Computed values

Ru (hcp) sigma-7 (21-30)[0001] symmetric tilt boundary containing In, one solute atom per 0.61 nm²; RPBE (remark: only its sign in r2SCAN was checked against measurements; the host has moments that may be an artifact); ΔW_sep per solute atom (Rice-Wang), solute at the most stable site of either fracture surface, negative for embrittlement -1.08 eV
H-terminated Ge(100)-(2×1), one H per surface dimer atom, reaction Ge-H* + BuSH → Ge-SBu* + H2 (BuSH = butanethiol), 1.28 nm² cell; ωB97M-V//r2SCAN+rVV10 with a CCSD(T) cluster correction (remark: r2SCAN+rVV10 missed its lab check on barriers); ETS − E(separated reactants) 1.71 eV
Nb(110) with 0.8 Cl per nm² on its terrace, etch step *NbCl2 + *Cl → NbCl3(g) (the Nb is an adatom, and takes Cl from the terrace), 1.23 nm² cell; r2SCAN+rVV10 (remark: the saddle may be that of another motion); Nb-Cl separation at the saddle point (bond formed in the reaction) 2.70 Å; length of the shortest of 3 scissile Nb-Cl bonds in the transition-state geometry 2.59 Å; length of the longest of 3 scissile Nb-Cl bonds in the transition-state geometry 4.73 Å; lower bound on ν‡, the imaginary frequency at the saddle point 63 cm^-1
amorphous In-Ga-Zn-O (In:Ga:Zn = 4:2:3), Zn atom (bonded to 4 O at 1.90 to 2.04 Å), defect-free, quenched sample 5; HSE06 on r2SCAN geometries (remark: such values missed their lab check; a learned potential made the glass); C_Q(⁶⁷Zn) 23.2 MHz
bare TiN(100), N atom (bonded to 3 C, and to Ti of the surface) of intact adsorbed NMe3, coverage 0.86 per nm²; r2SCAN on r2SCAN+rVV10 geometries (remark: the hole is probably overscreened in this small cell); Bader charge on N in the core-hole state, including the charge of the hole -1.14 e; screening electrons gained by the adsorbate with the core hole (Bader count, which overstates charge transfer) 0.39
gas-phase reaction HfBr4 + HF → HfFBr3 + HBr; transition-state theory on CCSD(T)//PBE0-D3(BJ) (remark: not checked against measurements; the barrier from the reactants' complex may be much higher); log10 of the pseudo-first-order rate constant in s⁻¹ at 100 Pa of co-reactant and 200 °C 2.3; log10 of the pseudo-first-order rate constant in s⁻¹ at 100 Pa of co-reactant and 300 °C 2.6; log10 of the pseudo-first-order rate constant in s⁻¹ at 100 Pa of co-reactant and 400 °C 2.7
Ti at the Σ3 symmetric tilt boundary with (111) boundary plane and [1-10] tilt axis in fcc Al, one solute atom per 0.83 nm²; RPBE (remark: only its sign in r2SCAN was checked against measurements; may depend on the cell's size); Rice-Wang change in work of separation per solute atom, solute left in its as-cleaved position (negative if embrittling) 0.50 eV
amorphous Ga2O3, Ga atom (bonded to 5 O; to 4 O without the defect; 2.49 Å from the defect) at interstitial H (charge +1; as a hydroxyl; nearest metals Ga at 2.4 Å, Ga at 2.5 Å, Ga at 2.5 Å, Ga at 2.7 Å and Ga at 2.8 Å); LAK on r2SCAN geometries (remark: such values missed their lab check; a learned potential made the glass); ⁷¹Ga quadrupole coupling C_Q (eQV_zz/h) -19.6 MHz
amorphous TiO2 with 4.1 OH per 100 Å² of surface, dimethylbis(methylcyclopentadienyl)hafnium adsorbed, 1.46 nm² cell; transition-state theory on ωB97M-V//r2SCAN+rVV10 (remark: not checked against measurements; one patch of a glass that a learned potential made); Ea(molecular desorption, 250 °C) in the Arrhenius rate law 1.19 eV; log10 k_des (k_des in s⁻¹) for desorption of the intact molecule at 150 °C 4.0; log10 k_des (k_des in s⁻¹) for desorption of the intact molecule at 250 °C 6.8; log10 k_des (k_des in s⁻¹) for desorption of the intact molecule at 350 °C 8.6; log10 k_des (k_des in s⁻¹) for desorption of the intact molecule at 450 °C 9.9
nickel monosilicide (Pnma), MnP-type structure, axes b < a < c, in shear on (100) along [010], other stresses relaxed; r2SCAN; minimum acoustic wave modulus ρv_min² (10.5% shear strain) 19.9 GPa
2L SnS2 with antiparallel AbC-AcB stacking order, at -2% biaxial strain, sites lettered from the bottom, anions in capitals; HSE06 on r2SCAN+rVV10 geometries (remark: not checked against measurements); electrostatic potential offset Δφ of the upper layer relative to the lower (averaged over atomic positions) 1.6 mV
amorphous InGaZnO4 of low density (4.75 g/cm³), O atom (of a hydroxyl; neighbours Ga at 1.85 Å (which has 4 O), In at 2.40 Å (5 O), In at 2.46 Å (5 O); H at 1.009 Å; 1.01 Å from the defect) at interstitial H (charge -1; as a hydroxyl; nearest metals Ga at 2.4 Å, Zn at 2.5 Å, In at 2.5 Å, Zn at 3.0 Å and In at 3.0 Å); r2SCAN ΔSCF (remark: a learned potential made the glass; it may ionize in a larger cell; metals trap two of the electrons, and in HSE06 such forms are almost never as stable as charge +1; without the cell's charged background, about 0.2 eV higher per unit of positive charge); XPS chemical shift ΔEb of the O 1s level relative to its mean in the defect-free film 1.16 eV